First-principles data

| Compound | System | Theory | Remark | Result |
|---|---|---|---|---|
| (213̄0)-oriented 180° domain wall in GaN with the wurtzite structure | array of kinks spaced 2.5 cells apart on an IDB*, wall moves as the kinks move, -4% equibiaxial strain in the (0001) plane | PBEsol | not checked against measurements | areal energy density of the domain wall 456.2 mJ/m²; energy barrier for domain-wall motion by one step, per unit area 285.7 mJ/m²; change in polarization across the domain wall 303.2 μC/cm² |
| (101̄0)-oriented 180° domain wall in Ga₀.₉₁₇In₀.₀₈₃N with the wurtzite structure | zigzag inversion domain boundary (IDB*), single random configuration of 216 sites | LDA on r2SCAN+rVV10 geometries | not checked against measurements | areal energy density of the domain wall 324 mJ/m²; average domain wall migration barrier per unit area for a one-step advance of a flat wall 582 mJ/m² |